r2SCAN+rVV10 shifted to the HSE06 gap gives SrCuScTe3 (Cmcm) a theoretical absorption threshold measured from the band-gap energy of 0.34 eV, an optical absorption edge at 10 μm⁻¹ (direct transitions only) of 2.13 eV, a linear absorption coefficient (direct transitions, 589 nm) of 8.9 per μm and an ideal solar cell efficiency η (thickness L = 0.5 μm, direct absorption) of 19.7 %.